Calculated properties

| formula | space group | functional | calculated band-gap energy [eV] |
|---|---|---|---|
| K2UW2O10 | Pnma | HSE06 | 4.0 |
| V<sub>3</sub>TlS<sub>5</sub> | C2/m | HSE06 | 1.1 |
| CrMo<sub>4</sub>V<sub>4</sub> | I4/mmm | r2SCAN | 0.0 |
| SbTeCl | P3m1 | HSE06 | 1.5 |
| Tl2CaP2O6 | R-3m | r2SCAN | 3.9 |
| Li<sub>3</sub>MoP<sub>2</sub>O<sub>8</sub> | C2/m | r2SCAN+U | 4.5 |
| Na2SiS3 | P21/c | HSE06 | 4.6 |
| InZr<sub>3</sub>N | C2/m | r2SCAN | 0.0 |
| C<sub>20</sub>H<sub>16</sub>Cl<sub>2</sub>O<sub>4</sub> | P-1 | HSE06 | 3.1 |
| Nb5ZnSb2 | I4/mcm | r2SCAN | 0.0 |
| ZnMg<sub>6</sub>CuO<sub>8</sub> | P4/mmm | HSE06 | 0.8 |
| CrCmO<sub>4</sub>Cl | C2/m | HSE06 | 2.6 |
| Au4Ga2Sn | R-3m | r2SCAN | 0.0 |
| In<sub>5</sub>Mg<sub>4</sub>Sc | P4/mmm | r2SCAN | 0.0 |
| Cr2Mn3Al | P4/mmm | r2SCAN | 0.0 |
| Ca<sub>3</sub>Sb<sub>4</sub> | Fdd2 | HSE06 | 0.0 |
| Sr<sub>3</sub>TeO<sub>6</sub> | P-1 | HSE06 | 5.1 |
| Ti<sub>2</sub>NpK<sub>3</sub>Se<sub>6</sub> | C2/m | HSE06 | 1.1 |
| C7H6S5 | P-1 | HSE06 | 2.1 |
| WNaKBr<sub>6</sub> | P-31c | HSE06 | 1.1 |
| Tl2SrCaCl6 | R3 | HSE06 | 5.4 |
| Hg<sub>3</sub>PI<sub>3</sub> | Pm | HSE06 | 1.6 |
| TaSe<sub>4</sub> | P4/mcc | HSE06 | 0.0 |
| Bi$_2$AlS$_4$Br | #12 | r2SCAN+rVV10 | 2.1 |